Simulation summary

gaseous BeI⁻, anion of: beryllium monoiodide / ωB97M-V//ωB97X-D3(BJ) / spin multiplicity of the ground state: 1
gaseous IrO2Cl, name: chlorodioxoiridium / ωB97M-V//ωB97X-D3(BJ) / spin multiplicity of the ground state: 1